DFT results

1. a-SiO2 in the dried state (surface concentration of free OH: 1.4/nm²) with Si sites that are strained and exposed, reaction MoOCl4 → MoOCl3* + Cl*, supercell area 1.45 nm², p_gas = 10 Pa: transition-state theory on r²SCAN+rVV10 (remark: this method missed its lab check on sticking probabilities; a higher saddle may lie on the way; an upper limit; no saddle was found; one patch of a glass that a learned potential made; the slab has a lower form) log10 of the site-normalized net reaction rate in s⁻¹ at 150 °C, with competing channels neglected 4.2, log10 of the site-normalized net reaction rate in s⁻¹ at 250 °C, with competing channels neglected 4.2, log10 of the site-normalized net reaction rate in s⁻¹ at 350 °C, with competing channels neglected 4.1, log10 of the site-normalized net reaction rate in s⁻¹ at 450 °C, with competing channels neglected 4.1
2. a-Si3N4 surface bearing 4.3 NH2 groups and 4.3 NH groups per nm², reaction NH2* + toluidine → C7H8N* + NH3 (toluidine = p-toluidine), supercell area 1.16 nm², p_gas = 10 Pa: transition-state theory on ωB97M-V//r²SCAN+rVV10 (remark: r2SCAN+rVV10 missed its lab check on sticking probabilities; crowded by its periodic images; its edge-sharing tetrahedra may be unusually reactive; one patch of a glass that a learned potential made; the slab has a lower form; with estimated vibrations) log10 of the site-normalized net reaction rate in s⁻¹ at 150 °C, with competing channels neglected -14.8, log10 of the site-normalized net reaction rate in s⁻¹ at 250 °C, with competing channels neglected -12.3, log10 of the site-normalized net reaction rate in s⁻¹ at 350 °C, with competing channels neglected -10.6, log10 of the site-normalized net reaction rate in s⁻¹ at 450 °C, with competing channels neglected -9.4
3. clean (100)-oriented TiN surface, reaction Mo(PhEt)2 → Mo(PhEt)* + PhEt* (Mo(PhEt)2 = bis(ethylbenzene)molybdenum) at a full inhibitor layer of bis(dimethylamino)dimethylsilane (bound by SiMe2(NMe2)2 → SiC4H12N* + C2H6N*; 1.1 per nm²), less one molecule per cell,, supercell area 1.78 nm², p_gas = 10 Pa: transition-state theory on optB88-vdW//r²SCAN+rVV10 (remark: not checked against measurements; a by-product's leaving isn't counted; a structure isn't fully relaxed; from a constrained structure, not a true saddle; with estimated vibrations) log10 of the site-normalized net reaction rate in s⁻¹ at 150 °C, with competing channels neglected 4.2, log10 of the site-normalized net reaction rate in s⁻¹ at 250 °C, with competing channels neglected 4.1, log10 of the site-normalized net reaction rate in s⁻¹ at 350 °C, with competing channels neglected 4.1
4. bare Ru(0001), reaction [CHO2]* + Ru(EtCp)2 → EtCp* + [CHO2]Ru(EtCp)* (Ru(EtCp)2 = bis(ethylcyclopentadienyl)ruthenium) at a full inhibitor layer of HCOOH (bound by HCOOH → CHO2* + ½ H2; 7.6 per nm²), 1.57 nm² cell, gas at 10 Pa: transition-state theory on optB88-vdW//r²SCAN+rVV10 (remark: not checked against measurements; from a constrained structure, not a true saddle; its electronic state is in doubt; the final products' energy is unknown; with estimated vibrations) log10 of the site-normalized net reaction rate in s⁻¹ at 150 °C, with competing channels neglected -46.9, log10 of the site-normalized net reaction rate in s⁻¹ at 250 °C, with competing channels neglected -38.2, log10 of the site-normalized net reaction rate in s⁻¹ at 350 °C, with competing channels neglected -32.3
5. a-Al2O3 with an OH site density of 7.2 sites/nm², reaction O-H* + Mo(MeCp)(CO)2(NO) → O-Mo(CO)2(NO)* + MeCpH (Mo(MeCp)(CO)2(NO) = dicarbonyl(methylcyclopentadienyl)(nitrosyl)molybdenum) at a full inhibitor layer of acetic acid (bound by AcOH + OH* → C2H3O2* + H2O; 5.4 per nm²), less one molecule per cell,, supercell area 1.11 nm², p_gas = 10 Pa: transition-state theory on ωB97M-V//r²SCAN+rVV10 (remark: not checked against measurements; a higher saddle may lie on the way; an unconfirmed saddle; one patch of a glass that a learned potential made; the reference layer relaxed to a lower form; the slab has a lower form; with estimated vibrations) log10 of the site-normalized net reaction rate in s⁻¹ at 150 °C, with competing channels neglected -28.6, log10 of the site-normalized net reaction rate in s⁻¹ at 250 °C, with competing channels neglected -23.5, log10 of the site-normalized net reaction rate in s⁻¹ at 350 °C, with competing channels neglected -20.1
6. a-HfO2 with an OH site density of 6.7 sites/nm², reaction [C4H9S]* + Hf(MeCp)2Me2 → Me* + [C4H9S]Hf(MeCp)2Me (Hf(MeCp)2Me2 = dimethylbis(methylcyclopentadienyl)hafnium) at a full inhibitor layer of butanethiol (bound by BuSH + OH* → C4H9S* + H2O; 3.3 per nm²), supercell area 1.19 nm², p_gas = 10 Pa: transition-state theory on r²SCAN+rVV10 (remark: not checked against measurements; an unconfirmed saddle; in the adsorbed product the ligand only bridges to the surface; one patch of a glass that a learned potential made; the separated products may be too high; with estimated vibrations) log10 of the site-normalized net reaction rate in s⁻¹ at 150 °C, with competing channels neglected -12.1, log10 of the site-normalized net reaction rate in s⁻¹ at 250 °C, with competing channels neglected -10.5, log10 of the site-normalized net reaction rate in s⁻¹ at 350 °C, with competing channels neglected -9.4
7. Cu(100), with half a layer of Cl in fourfold hollows (c(2×2)), reaction H2 → H* + H* (on the surface's metal atoms), supercell area 1.01 nm², p_gas = 10 Pa: transition-state theory on rev-vdW-DF2//r²SCAN+rVV10 (remark: r2SCAN+rVV10 missed its lab check on barriers; assumes that the H is carried off; with estimated vibrations) log10 of the site-normalized net reaction rate in s⁻¹ at 150 °C, with competing channels neglected -16.4, log10 of the site-normalized net reaction rate in s⁻¹ at 250 °C, with competing channels neglected -12.8, log10 of the site-normalized net reaction rate in s⁻¹ at 350 °C, with competing channels neglected -10.3, log10 of the site-normalized net reaction rate in s⁻¹ at 450 °C, with competing channels neglected -8.5
8. bare W(110), reaction HfCp2Me2 → Hf(C5H5)2Me* + Me* (HfCp2Me2 = bis(cyclopentadienyl)dimethylhafnium) at a full inhibitor layer of butanal (bound by butanal → C4H7O* + ½ H2; 4.0 per nm²), less one molecule per cell,, 1.48 nm² cell, gas at 10 Pa: transition-state theory on r²SCAN+rVV10 (remark: not checked against measurements; a higher saddle may lie on the way; from a constrained structure, not a true saddle; other bonds change too; the inhibitors move aside, over an unknown barrier; the top may be a constrained point on the way into the layer; with estimated vibrations) log10 of the site-normalized net reaction rate in s⁻¹ at 150 °C, with competing channels neglected 1.4, log10 of the site-normalized net reaction rate in s⁻¹ at 250 °C, with competing channels neglected 0.7, log10 of the site-normalized net reaction rate in s⁻¹ at 350 °C, with competing channels neglected 0.3